First-principles data

r2SCAN predicts that tetragonal (P42/nmc) HfO₂:Gd with Gd at a cation-site fraction of 6.25% and compensating V_O at an O-site fraction of 1.56% (lattice-matched to the polar phase's (111) plane under +3% biaxial strain, own minimum-energy orientation, cation disorder from a single Hf₃₀Gd₂O₆₃ SQS) (remark: not checked against measurements; the tetragonal cell is distorted, and is tetragonal only on average) has a pseudocubic short-axis length of 5.129 Å, an intermediate axis length of the pseudocubic unit cell of 5.138 Å and a maximum pseudocubic lattice parameter of 5.262 Å.
r2SCAN gives an Er-on-Zn substitution in zinc(II) oxide (ZnO) a QTAIM charge of the Er atom with the defect in the +1 charge state of 2.10 e.
LDA gives wurtzite AlN with O on 6.25% of the anion sites and compensating vacancies on 2.08% of the cation sites ((0001) film at 0% biaxial strain, Al47N45O3 cell, single domain) (remark: not checked against measurements) a second-order elastic constant C11 of 378 GPa, a second-order elastic constant C12 of 138 GPa, a second-order elastic constant C13 of 110 GPa, a second-order elastic constant C33 of 351 GPa and a second-order elastic constant C44 of 111 GPa.
LDA predicts that Hf-substituted anatase TiO₂ (2 Hf on Ti sites per 8 formula units) (single stress-free SQS cell, C2/m, axes as in undistorted anatase, a ≤ b) (remark: the same calculation in PBEsol on the r2SCAN+rVV10 structure missed its lab check; functionals give different space groups) has an electronic contribution to the permittivity along a of 6.20, an optical dielectric constant along the b axis of 6.07 and a high-frequency dielectric constant along c of 5.58.
r2SCAN+rVV10 predicts that wz-GaN:Zn,Ta with 4.17% Zn and 2.08% Ta as percentages of all cation sites (unstressed, disorder represented by a single Ga₄₅Zn₂TaN₄₈ quasirandom cell) has an average Born effective charge of Ga perpendicular to the c axis of 2.65 e, a mean Z*_zz of Ga (z ∥ c) of 2.79 e, an average Born effective charge of Zn perpendicular to the c axis of 1.89 e, a mean Z*_zz of Zn (z ∥ c) of 2.01 e, an average Born effective charge of Ta perpendicular to the c axis of 3.63 e and a mean Z*_zz of Ta (z ∥ c) of 4.28 e.
B2GP-PLYP-D3(BJ)//ωB97X-D3(BJ) predicts that gas-phase formation of the bare Au⁺ ion via e⁻ + Au(N₂) → Au⁺ + N₂ + 2e⁻ (remark: not checked against measurements) has a thermodynamic threshold energy at 0 K of 9.28 eV.
optB86b-vdW gives a 5-layer stack of WS2 in AbA CaC BcB CaC AcA stacking (site order: bottom to top, uppercase = anion) (remark: not checked against measurements) a V_2 − V_1 (mean electrostatic potential at each layer's atoms, layers numbered from the bottom) of 64.4 mV, a V_3 − V_2 (mean electrostatic potential at each layer's atoms, layers numbered from the bottom) of 57.3 mV, a V_4 − V_3 (mean electrostatic potential at each layer's atoms, layers numbered from the bottom) of -57.4 mV and a V_5 − V_4 (mean electrostatic potential at each layer's atoms, layers numbered from the bottom) of -7.9 mV.
ωB97M-V//ωB97X-D3(BJ) predicts that the gas-phase dissociation Pt(acac)⁺ → Pt⁺ + acac (acac: acetylacetonato) (remark: not checked against measurements; far from the other functionals; includes a large, rough spin-orbit shift) has an energy of dissociation at 0 K of 4.40 eV.
LAK on r2SCAN geometries gives an O atom (bonded to 3 Ga; 3.52 Å from the defect) at interstitial H (charge -1; as H on metal; nearest metals Ga at 1.5 Å, Ga at 3.0 Å, Ga at 3.1 Å, Ga at 3.1 Å and Ga at 3.2 Å) in Ga₂O₃ with an amorphous structure (remark: such values missed their lab check; a learned potential made the glass; usually not the lowest form at this charge; the sign means little, as η is near 1) a nuclear quadrupole coupling constant C_Q of ¹⁷O of 4.21 MHz.
HSE06-D3(BJ)//r2SCAN+rVV10 predicts that the ligand transfer O* + TiF4 → O-TiF3* + F*, which hands F to a top In atom (originally bonded to 5 O) on pristine bixbyite In₂O₃(111) surface (surface area of 1.78 nm² per cell) (remark: not checked against measurements; the ligand ends on another atom) has a product energy with respect to the separated reactants of -1.53 eV and a reaction energy from the separated reactants to the product, at the best site found of -1.99 eV.
rev-vdW-DF2 predicts that solid Ga(C3H9As)Cl3 (C3H9As has SMILES C[As](C)C) (molecular crystal, SG P21/m, 2 f.u./primitive cell) (remark: this method missed its lab check on differences between like compounds) has a ZPE correction to the sublimation energy of -3.8 kJ/mol.
r2SCAN gives a Ga atom (bonded to 4 O; 3.85 Å from the defect) at interstitial H (charge -1; as H on metal; nearest metals In at 1.8 Å, Ga at 1.9 Å, Ga at 3.2 Å, In at 3.3 Å and Ga at 3.7 Å) in amorphous indium-gallium oxide (1:2 In:Ga) (remark: not checked against measurements; a learned potential made the glass; usually not the lowest form at this charge; without the cell's charged background, about 0.2 eV higher per unit of positive charge; with the core hole its sign may differ) an initial-state Ga 1s core-level shift (CLS) from the mean Ga binding energy in the defect-free film of 0.14 eV and an initial-state Ga 1s core-level binding energy shift relative to the same atom in the defect-free structure of 0.01 eV.
RPBE//rev-vdW-DF2 gives CH₃C(C)OH* → CH₃C(C)O* + H* on Ru(0001) a reaction barrier measured from the adsorbed reactant of 0.57 eV.
r2SCAN+rVV10//rev-vdW-DF2 gives the reaction Ni(tmeda)Cl2(g) + 3/2 Si2H6(g) → NiSi2(s) + tmeda(g) + SiCl2(g) + 9/2 H2(g) (tmeda: tetramethylethylenediamine) (remark: this method missed its lab check, putting depositions too far uphill) an electronic reaction energy ΔE_r of -0.12 eV, a Gibbs reaction energy at 200 °C, all gases at 1 bar each of -2.77 eV, a Gibbs reaction energy at 300 °C, all gases at 1 bar each of -3.25 eV and a Gibbs reaction energy at 400 °C, all gases at 1 bar each of -3.74 eV.
transition-state theory on ωB97M-V//r2SCAN+rVV10 predicts that the reaction O-InMe2* + O3 → O-InMe(OOOMe)* (oxidant's insertion; following O-H* + InMe3 → O-InMe2* + CH4; the grafted In is bonded to one O and one OH of the surface) on α-cristobalite SiO₂(101) terminated by 4.9 non-geminal single silanol groups per nm² (A = 1.63 nm² per surface cell) (remark: not checked against measurements; one determinant describes ozone poorly; the surface has already gained unpaired spins) has a log10 k (s⁻¹) for barrier crossing from the adsorbed state, 100 °C of 11.6, a log10 k (s⁻¹) for barrier crossing from the adsorbed state, 200 °C of 11.8, a log10 k (s⁻¹) for barrier crossing from the adsorbed state, 300 °C of 11.9 and a log10 k (s⁻¹) for barrier crossing from the adsorbed state, 400 °C of 12.0.
r2SCAN with HSE06 band edges predicts that an Er-on-Cu substitution in cuprite dicopper oxide (using elemental reference phases for the atomic chemical potentials) (remark: not converged with the cell's size; the guest's 4f shell is frozen; not checked against measurements) has a formation energy ΔE_f with the Fermi level at the center of the bandgap of -3.17 eV and a thermodynamically stable charge state at E_F = E_VBM + E_g/2 of 2 e.
LC-ωPBE-D3(BJ)/SMD//B3LYP-D4 gives HCl-induced Si–H bond breaking in the silicon model cluster SiH(SiH₃)₂–H in water (3 additional explicit water molecules, 1 M preassociated etchant, direct pathway without adduct formation) (remark: this method missed its lab check) an activation free energy at 25 °C (largest rise from the reactants or any earlier minimum) of 105.3 kJ/mol and a log10 k (Eyring, per bond, k in s⁻¹, 25 °C, 1 M preassociated etchant) of -5.7.
r2SCAN ΔSCF on r2SCAN+rVV10 geometries gives a B atom (in BCl2; bonded to 2 Cl, and to Ir of the surface) of reacted BCl3 (split into BCl2 (on Ir) and Cl (on Ir)) on adsorbate-free Ir (111) facet (at a coverage of 0.98/nm²) (remark: its lab check passed, but had no case like this; other products may be lower) a B 1s BE (vs. E_F, one-point calibration to experiment) of 190.48 eV.
HSE06 predicts that Pca2_1 ZrO₂:(Gd,Ti) with 6.25% Gd and 3.12% Ti on the cation sublattice and 1.56% charge-compensating V_O on the O sublattice (unstressed, disorder represented by a single Zr₂₉Gd₂TiO₆₃ quasirandom cell) (remark: not checked against measurements; uncertain, as one strain is very soft) has a B_VRH of 157 GPa and a modulus of rigidity (Hill average) of 86 GPa.
LAK + defect scattering theory gives a Ni-on-Cu substitution in AlCu (No. 12) (2a sublattice of Cu, cell setting with β = 125°) (remark: not checked against measurements) an orientationally averaged specific residual resistivity (dilute limit) of 1.06 μΩ cm per at.%.
CCSD(T)//ωB97X-D3(BJ) predicts that the process OsO₂F(g) + e⁻ → OsOF(g) + O⁺(g) + 2e⁻ (remark: not checked against measurements; a large triples correction) has a thermodynamic threshold energy at 0 K of 19.58 eV.
r2SCAN gives an O atom (bonded to 1 In and 3 Zn; 2.58 Å from the defect) at an O vacancy holding one H (charge -1; as H on metal; the missing O was bonded to 1 Ga and 2 Zn; nearest metals Ga at 1.6 Å, Zn at 2.4 Å, Zn at 2.8 Å, Zn at 3.3 Å and Ga at 3.3 Å) in amorphous InGaZnO4 of low density (5.53 g/cm³) (remark: not checked against measurements; a learned potential made the glass; metals trap two of the electrons, and in HSE06 such forms are almost never as stable as charge +1; without the cell's charged background, about 0.2 eV higher per unit of positive charge; with the core hole its sign may differ) an initial-state O 1s core-level shift (CLS) from the mean O binding energy in the defect-free film of -0.20 eV and an initial-state O 1s core-level binding energy shift relative to the same atom in the defect-free structure of 0.20 eV.
r2SCAN+rVV10 gives the reaction Si-C + H2 → Si-H + H-C of one molecule with one Si-C bond in hydrogenated amorphous SiCN with 39 atomic percent hydrogen (simulated as Si₃₆N₂₂C₂₈H₅₄) (for cleavage of one typical Si–C bond of length 1.89 Å, Si center bound to 1 N and 3 C, departing C bound to 4 Si, angles at C of 89°, 104° and 132° to the bond) (remark: this method missed its lab check on reaction energies; the glass is a bond-switching model) a Δ_rE relative to the infinitely separated molecule and glass, negative if exoergic of 1.79 eV.
harmonic transition-state theory on optB88-vdW//rev-vdW-DF2 gives the reaction H2O* → OH* + H* on Al-terminated RuAl(100) precovered with 20.5 O per nm² (1.07 nm² cell) (remark: the same calculation in rev-vdW-DF2 missed its lab check on clean surfaces' barriers; the surface itself rearranges; an adsorbed state may be short-lived; the layer rearranges into a higher form than its reference, and a lower one may exist; the layer has a lower arrangement that the search missed; the barrier may be too high, as the path starts above the reactants' lowest state; may include a further rebuilding of the surface) a log10 of the site-normalized backward rate constant in s⁻¹ at unit coverages, 300 °C of -22.6.
r2SCAN predicts that a F-on-O substitution adjacent to a N-on-O substitution in magnesia (MgO) (energetically preferred configuration in each charge state) (remark: the pair may not be bound; the supercell may bias an open shell's anisotropy; not checked against measurements) has a lowest of the three principal elastic dipole components, charge +2, Fermi level pinned to the VBM (positive = lattice dilation) of 4.9 eV, an intermediate principal double-force moment of the defect (elastic dipole, positive = expansive), charge +2, Fermi level at the top of the valence band of 8.6 eV and a highest principal component of the elastic dipole tensor, P_max (charge state +2, Fermi level at the valence band maximum, positive for expansion of the host) of 10.1 eV.
r2SCAN predicts that a single oxygen vacancy flanked by 2 N that substitute for 2 O, near the interface of amorphous Al₂O₃ on amorphous InGaZnO₄ (at a depth of 0.2 Å in amorphous InGaZnO₄ from interface 1) (remark: one site in one model; a lower structure may be missing; includes a wider rearrangement of the stack; an unsure charge correction; not checked against measurements) has a passivation reaction energy (negative if exothermic) exchanging atoms with N₂ molecules and O₂ molecules, Fermi level at mid-gap of amorphous InGaZnO₄ of 6.12 eV.
RPBE ΔSCF on r2SCAN+rVV10 geometries predicts that an N atom (in H7NSi3; bonded to 3 Si, and to Si of the surface) of reacted trisilylamine (split into H7NSi3 (on Ni and Si), H (on Si) and H (on Ni)) on clean NiSi(010) surface (indexed in Pnma with b as the shortest axis) (at a coverage of 0.89/nm²) (remark: not checked against measurements; the thin slab distorts; the surface is metastable, as it has a lower form; other products may be lower) has a work-function-corrected N 1s binding energy shift vs. N with 3 bonded Si neighbours in SiH₃(NSi₂H₆) vapour (Φ of the adsorbate-free surface added) of -0.89 eV.
r2SCAN+rVV10 gives the etch step *OH + *OH → *O + H2O(g) (H2O forming from OH and a neighbouring OH; once the site has reacted with 2 HCl) on bare tetragonal SrTiO3(001), SrO-ended (1.21 nm² cell) (remark: not checked against measurements; the initial surface may have a lower form; the product is barely a minimum) a ΔE_rxn (to adsorbed products) of 0.43 eV.
HSE06 predicts that Ag₂SrSi₂ (No. 139) (remark: not checked against measurements) has a Fermi surface area (both spin channels included) of 19.7 Å⁻², an average carrier speed at the Fermi level of 9.96 ×10⁵ m/s and a g(E_F), electronic density of states per atom at the Fermi level of 0.250 states/(eV atom).
transition-state theory on HSE06-D3(BJ)//r2SCAN+rVV10 predicts that the reaction OH* + BuCCH → C6H9* + H2O (BuCCH = 1-hexyne) on a-Al₂O₃ with an OH site density of 7.2 sites/nm² (1.11 nm² supercell, gas pressure 10 Pa) (remark: r2SCAN+rVV10 missed its lab check on sticking probabilities; includes a surface proton's move; one patch of a glass that a learned potential made; the slab has a lower form) has an Arrhenius E_a of the reaction from the adsorbed state at 250 °C of 1.17 eV and a log k (base 10, k in s⁻¹) for the surface reaction from the adsorbed state at 250 °C of -0.1.
ωB97M-V/SMD//B3LYP-D4 with no outer waters gives the aqueous equilibrium [MnF4(H2O)2]⁻ + F⁻ ⇌ [MnF5]²⁻ + 2 H2O (remark: this method missed its lab check; the method's mean absolute error on like measurements is 8.1 log units) a base-10 logarithm of the binding constant K at 25 °C of 8.5 and a Δ_rG° at 25 °C of -48.5 kJ/mol.
HSE06-D3(BJ)//r2SCAN+rVV10 gives the reaction Mo(CO)6 → Mo(CO)5* + CO at a full inhibitor layer of CF3COOH (bound by CF3COOH + NH2* → C2O2F3* + NH3; 3.4 per nm²) on amorphous Si₃N₄ film surface with NH₂ and NH site densities of 4.3 and 4.3 nm⁻², respectively (A = 1.16 nm² per cell) (remark: not checked against measurements; its edge-sharing tetrahedra may be unusually reactive; one patch of a glass that a learned potential made; the slab has a lower form) a ΔE, separated reactants → adsorbed products of 1.20 eV and an overall energy change of reaction from isolated reactants to isolated products of 1.31 eV.